Simulation summary

gaseous InMe3(C2H4) (name: (ethylene)trimethylindium) was studied in binary-encounter-Bethe (BEB) theory on Hartree-Fock orbitals with an ωB97M-V threshold (remark: not checked against measurements), where its Maxwell-averaged electron ionisation rate coefficient ⟨σv⟩ at Te = 2 eV equals 6.7e-16 m³/s, its Maxwell-averaged electron ionisation rate coefficient ⟨σv⟩ at Te = 3 eV equals 4.6e-15 m³/s, its Maxwell-averaged electron ionisation rate coefficient ⟨σv⟩ at Te = 5 eV equals 2.7e-14 m³/s and its Maxwell-averaged electron ionisation rate coefficient ⟨σv⟩ at Te = 10 eV equals 1.3e-13 m³/s.
gaseous ScMe3 (name: trimethylscandium) was studied in binary-encounter-Bethe (BEB) theory on Hartree-Fock orbitals with an ωB97M-V threshold (remark: not checked against measurements; Hartree-Fock's electronic state may differ from DFT's), where its Maxwell-averaged electron ionisation rate coefficient ⟨σv⟩ at Te = 2 eV equals 5.7e-16 m³/s, its Maxwell-averaged electron ionisation rate coefficient ⟨σv⟩ at Te = 3 eV equals 4e-15 m³/s, its Maxwell-averaged electron ionisation rate coefficient ⟨σv⟩ at Te = 5 eV equals 2.3e-14 m³/s and its Maxwell-averaged electron ionisation rate coefficient ⟨σv⟩ at Te = 10 eV equals 1.1e-13 m³/s.
Within binary-encounter-Bethe (BEB) theory on Hartree-Fock orbitals with an ωB97M-V threshold, gaseous TeCl(SH) (name: chloro(sulfanyl)tellurium) (remark: not checked against measurements) is found to have a Maxwell-averaged electron ionisation rate coefficient ⟨σv⟩ at Te = 2 eV of 5.6e-16 m³/s, a Maxwell-averaged electron ionisation rate coefficient ⟨σv⟩ at Te = 3 eV of 3.9e-15 m³/s, a Maxwell-averaged electron ionisation rate coefficient ⟨σv⟩ at Te = 5 eV of 2.2e-14 m³/s and a Maxwell-averaged electron ionisation rate coefficient ⟨σv⟩ at Te = 10 eV of 9.9e-14 m³/s.
Within binary-encounter-Bethe (BEB) theory on Hartree-Fock orbitals with an ωB97M-V threshold, gaseous iPr-amd (name: the neutral radical of the N,N'-diisopropylacetamidinato ligand) (remark: not checked against measurements) is found to have a Maxwell-averaged electron ionisation rate coefficient ⟨σv⟩ at Te = 2 eV of 3.4e-16 m³/s, a Maxwell-averaged electron ionisation rate coefficient ⟨σv⟩ at Te = 3 eV of 3.2e-15 m³/s, a Maxwell-averaged electron ionisation rate coefficient ⟨σv⟩ at Te = 5 eV of 2.4e-14 m³/s and a Maxwell-averaged electron ionisation rate coefficient ⟨σv⟩ at Te = 10 eV of 1.4e-13 m³/s.
Within binary-encounter-Bethe (BEB) theory on Hartree-Fock orbitals with an ωB97M-V threshold, gaseous IrMeCl (name: chloro(methyl)iridium) (remark: not checked against measurements; its ionization threshold is unsure; Hartree-Fock's electronic state may differ from DFT's; a ground state's spin is unsure) is found to have a Maxwell-averaged electron ionisation rate coefficient ⟨σv⟩ at Te = 2 eV of 3.4e-16 m³/s, a Maxwell-averaged electron ionisation rate coefficient ⟨σv⟩ at Te = 3 eV of 2.7e-15 m³/s, a Maxwell-averaged electron ionisation rate coefficient ⟨σv⟩ at Te = 5 eV of 1.7e-14 m³/s and a Maxwell-averaged electron ionisation rate coefficient ⟨σv⟩ at Te = 10 eV of 8.7e-14 m³/s.
gaseous Ir(CNMe) (name: (methyl isocyanide)iridium) was studied in binary-encounter-Bethe (BEB) theory on Hartree-Fock orbitals with an ωB97M-V threshold (remark: not checked against measurements; Hartree-Fock's electronic state may differ from DFT's), where its Maxwell-averaged electron ionisation rate coefficient ⟨σv⟩ at Te = 2 eV equals 9.9e-16 m³/s, its Maxwell-averaged electron ionisation rate coefficient ⟨σv⟩ at Te = 3 eV equals 5.5e-15 m³/s, its Maxwell-averaged electron ionisation rate coefficient ⟨σv⟩ at Te = 5 eV equals 2.6e-14 m³/s and its Maxwell-averaged electron ionisation rate coefficient ⟨σv⟩ at Te = 10 eV equals 1.1e-13 m³/s.
Within binary-encounter-Bethe (BEB) theory on Hartree-Fock orbitals with an ωB97M-V threshold, gaseous RuCl2Br (name: bromodichlororuthenium) (remark: not checked against measurements; Hartree-Fock's electronic state may differ from DFT's) is found to have a Maxwell-averaged electron ionisation rate coefficient ⟨σv⟩ at Te = 2 eV of 2.5e-16 m³/s, a Maxwell-averaged electron ionisation rate coefficient ⟨σv⟩ at Te = 3 eV of 2.4e-15 m³/s, a Maxwell-averaged electron ionisation rate coefficient ⟨σv⟩ at Te = 5 eV of 1.7e-14 m³/s and a Maxwell-averaged electron ionisation rate coefficient ⟨σv⟩ at Te = 10 eV of 9.5e-14 m³/s.
Within binary-encounter-Bethe (BEB) theory on Hartree-Fock orbitals with an ωB97M-V threshold, gaseous InCl2(NH3) (name: amminedichloroindium) (remark: not checked against measurements) is found to have a Maxwell-averaged electron ionisation rate coefficient ⟨σv⟩ at Te = 2 eV of 4.8e-16 m³/s, a Maxwell-averaged electron ionisation rate coefficient ⟨σv⟩ at Te = 3 eV of 3.4e-15 m³/s, a Maxwell-averaged electron ionisation rate coefficient ⟨σv⟩ at Te = 5 eV of 2e-14 m³/s and a Maxwell-averaged electron ionisation rate coefficient ⟨σv⟩ at Te = 10 eV of 9.8e-14 m³/s.
Within binary-encounter-Bethe (BEB) theory on Hartree-Fock orbitals with an ωB97M-V threshold, gaseous Ru(CO)3(PMe3) (name: tricarbonyl(trimethylphosphine)ruthenium) (remark: not checked against measurements; Hartree-Fock's electronic state may differ from DFT's) is found to have a Maxwell-averaged electron ionisation rate coefficient ⟨σv⟩ at Te = 2 eV of 9.9e-16 m³/s, a Maxwell-averaged electron ionisation rate coefficient ⟨σv⟩ at Te = 3 eV of 5.9e-15 m³/s, a Maxwell-averaged electron ionisation rate coefficient ⟨σv⟩ at Te = 5 eV of 3.3e-14 m³/s and a Maxwell-averaged electron ionisation rate coefficient ⟨σv⟩ at Te = 10 eV of 1.6e-13 m³/s.
Within binary-encounter-Bethe (BEB) theory on Hartree-Fock orbitals with an ωB97M-V threshold, gaseous GaMeF2 (name: difluoro(methyl)gallium) (remark: not checked against measurements) is found to have a Maxwell-averaged electron ionisation rate coefficient ⟨σv⟩ at Te = 2 eV of 3.4e-17 m³/s, a Maxwell-averaged electron ionisation rate coefficient ⟨σv⟩ at Te = 3 eV of 4.6e-16 m³/s, a Maxwell-averaged electron ionisation rate coefficient ⟨σv⟩ at Te = 5 eV of 4.6e-15 m³/s and a Maxwell-averaged electron ionisation rate coefficient ⟨σv⟩ at Te = 10 eV of 3.3e-14 m³/s.
Within binary-encounter-Bethe (BEB) theory on Hartree-Fock orbitals with an ωB97M-V threshold, gaseous RhCp(CO)(PH3) (name: carbonyl(cyclopentadienyl)(phosphine)rhodium) (remark: not checked against measurements; Hartree-Fock's electronic state may differ from DFT's) is found to have a Maxwell-averaged electron ionisation rate coefficient ⟨σv⟩ at Te = 2 eV of 1.2e-15 m³/s, a Maxwell-averaged electron ionisation rate coefficient ⟨σv⟩ at Te = 3 eV of 6.8e-15 m³/s, a Maxwell-averaged electron ionisation rate coefficient ⟨σv⟩ at Te = 5 eV of 3.6e-14 m³/s and a Maxwell-averaged electron ionisation rate coefficient ⟨σv⟩ at Te = 10 eV of 1.7e-13 m³/s.
gaseous RuOBr (name: bromooxoruthenium) was studied in binary-encounter-Bethe (BEB) theory on Hartree-Fock orbitals with an ωB97M-V threshold (remark: not checked against measurements; its ionization threshold is unsure; Hartree-Fock's electronic state may differ from DFT's; a ground state's spin is unsure), where its Maxwell-averaged electron ionisation rate coefficient ⟨σv⟩ at Te = 2 eV equals 2.8e-16 m³/s, its Maxwell-averaged electron ionisation rate coefficient ⟨σv⟩ at Te = 3 eV equals 2.3e-15 m³/s, its Maxwell-averaged electron ionisation rate coefficient ⟨σv⟩ at Te = 5 eV equals 1.4e-14 m³/s and its Maxwell-averaged electron ionisation rate coefficient ⟨σv⟩ at Te = 10 eV equals 7.1e-14 m³/s.